Computed values

* TiVMnFe (P4mm), (110) surface, 4.1 Å film: GGA-PBE (remark: doubtful: it includes the strain energy of another functional's geometry) specific surface energy 2.63 J m-2
* orthorhombic osmium diboride (Pmmn), neutral B_{i} center, 24-atom host supercell: GGA-PBE DOS within ~0.4 eV of E_F 0.234 states/eV per atom
* defect chalcopyrite zinc aluminum selenide, neutral V_{Zn} center, 35-atom supercell, elemental reference states: GGA-PBEsol (remark: doubtful: it includes the strain energy of another functional's geometry) defect formation energy 3.25 eV
* Li2PbGeS4 (100) surface (I-42m), 6.5 Å thick: r²SCAN electron affinity χ 4.29 eV
* WVS2Se2 (P3m1): HSEsol maximum local spin moment 1.023 Bohr magnetons
* Li2TaNbO6 (R3): GGA-PBE theoretical maximum gap around the Fermi energy 3.541 eV, theoretical energy of the lowest unoccupied state relative to the highest occupied state 3.541 eV
* BaCO3 (C2/m), B substituting for C, 16.7% B: PBE0@PBE theoretical maximum gap around the Fermi energy 5.071 eV, theoretical energy of the lowest unoccupied state relative to the highest occupied state 1.432 eV
* Zn6P3I2Br (P31m): r²SCAN V/N 25.6 Å^3/atom
* Föppl-structure lithium peroxide: PBE+D3(BJ) electron effective mass m* 0.92 mₑ
* hafnium oxide (HfO2) (Pca21): HSE06@PBE theoretical maximum gap around the Fermi energy 6.213 eV, theoretical energy of the lowest unoccupied state relative to the highest occupied state 6.213 eV [observed: HfO2 (phase not stated): band gap 5.93 eV]
* BiSb5Se9, two-dimensional (2D) nanosheet: HSE06+D3(BJ) theoretical E_gap 1.02 eV
* TaW3S6Te2 (P3m1), I substituting for Te (9-fold site), 1 in 6: MACE-MPA-0 (machine-learned potential) (remark: doubtful: it includes the strain energy of another functional's geometry) substitution energy E_sub 0.41 eV
* B1 zirconium nitride: GGA-PBE DOS within ~0.4 eV of E_F 0.308 states/eV per atom
* BiSbSeS2, two-dimensional (2D) nanosheet: GGA-PBE theoretical E_gap 0.85 eV
* B3 aluminum phosphide (110) surface, 9.7 Å thick: PBE+D3(BJ) specific surface energy 1.20 J m-2
* Ge2SiN4 (I-42d), B substituting for Si, 1 in 4: revPBE net magnetic moment of the simulation cell (spin only) 1 Bohr magnetons, maximum local spin moment 0.047 Bohr magnetons
* antimony selenide (Sb2Se3) (Pnma): r2SCAN+D3(BJ) (remark: doubtful: it includes the strain energy of another functional's geometry) formation enthalpy -0.28 eV per atom [observed: formation enthalpy -127.7 kJ/mol, or -0.2647 eV/atom (298 K)]
* Li2ZrMoO6 (R-3): MACE-MPA-0 (machine-learned potential) bulk modulus K 127 GPa
* Ru2PtNi (110) surface (Pmmm), 4.3 Å thick: r²SCAN DOS within ~0.2 eV of E_F 1.498 states/eV per atom
* CdZn3S4 (P3m1): GGA-PBE cell parameter a 3.922 Å, c-axis lattice parameter 12.94 Å, D_calc 4.208 g/cm³, mean nearest-neighbour (NN) spacing 2.376 Å, shortest interatomic distance d_min 2.345 Å
* gamma-nickel: LDA magnetic moment 0.62 μB per atom [observed: saturation moment per atom 0.616 μB (near 0 K)]
* ScAlN2 (R-3m), +2% biaxial strain in the (0001) plane ({111} of the parent cubic lattice): LDA cell parameter a 3.062 Å, c-axis lattice parameter 29.14 Å
* MgCdSn2O6 (R3): GGA-PBE theoretical maximum gap around the Fermi energy 1.699 eV, theoretical energy of the lowest unoccupied state relative to the highest occupied state 1.699 eV
* TaMoS3Se (P3m1), neutral Mo vacancy, 24-atom cell: r²SCAN (remark: doubtful) DOS within ~0.4 eV of E_F 0.651 states/eV per atom